the Ba2HoNbO6(100) surface (Fm-3m) was studied in DFT-r2SCAN, where its E_surf equals 1.1 J/m².

Within DFT-r2SCAN, the Zr2Ga(112) surface (I4/mcm) is found to have an E_surf of 1.8 J/m².

Within r2SCAN+rVV10, the Ag2CuSbTe4(116) surface (I-42m) (remark: perhaps lowered by a distortion) is found to have an E_surf of 0.4 J/m².

the AgScSe2(01-11) surface (P3m1) was studied in DFT-r2SCAN, where its E_surf equals 0.4 J/m².

the ScCoGe(101) surface (Pnma) was studied in DFT-r2SCAN, where its E_surf equals 1.4 J/m².

Within DFT-r2SCAN, the MnFe8(10-10) surface (R-3) is found to have an E_surf of 2.3 J/m².

Within DFT-r2SCAN, the KLi2P(011) surface (Pmmn) is found to have an E_surf of 0.4 J/m².

Within DFT-r2SCAN, the CrAs(11-23) surface (P63/mmc) is found to have an E_surf of 1.4 J/m².